1. La4BiSbN (Cmcm): r²SCAN+rVV10 electrons per atom (filled shells, N 2p) 3.8, band centre from the Fermi level (filled shells, N 2p) -3.24 eV
2. NdAuO<sub>3</sub> (#57): r²SCAN shifted to the HSE06 gap (remark: 4f levels left out) onset of direct absorption at 1 per μm 3.67 eV, calculated onset above band gap 0.08 eV, onset of direct absorption at 10 per μm 4.13 eV, direct absorption at 589 nm 0.00 per μm, efficiency of an ideal solar cell 0.5 μm thick by direct absorption 0.6 %
3. Ge<sub>2</sub>IBr<sub>3</sub> (#12): r²SCAN+rVV10 nearest neighbours (Ge–Br) 2.61 Å, nearest neighbours (Ge–I) 2.90 Å
4. RuZnSn (I4/mmm): r2SCAN quadrupole coupling size (Zn) 29.3 MHz, highest NQR line (Zn) 8.40 MHz, field gradient Vzz (Sn) -3.12 ×10²¹ V/m², field gradient's asymmetry (Sn) 0.00
5. Mg<sub>30</sub>NiNbO<sub>32</sub> (#123): r²SCAN+U field gradient Vzz (Ni) 0.54 ×10²¹ V/m², field gradient's asymmetry (Ni) 0.00, quadrupole coupling size (Ni) 2.11 MHz, highest NQR line (Ni) 1.06 MHz, field gradient Vzz (Nb) -0.118 ×10²¹ V/m², field gradient's asymmetry (Nb) 0.00
6. Ba<sub>8</sub>Sr<sub>2</sub>Ca (#12): r2SCAN volume 62.0 Å³ per atom
7. C<sub>7</sub>H<sub>9</sub>Cl<sub>3</sub>GaN (#2): r²SCAN+rVV10 mean Bader charge (N) -1.41 e, mean Bader charge (H) 0.07 e, mean Bader charge (Ga) 1.68 e, mean Bader charge (C) 0.14 e, mean Bader charge (Cl) -0.62 e
8. La<sub>2</sub>PdPt<sub>3</sub>Si<sub>4</sub> (#115): r2SCAN absorption of a small sphere in water (400 to 700 nm) 20 μm²/μm³, absorption of a small sphere in water (700 to 1350 nm) 7.7 μm²/μm³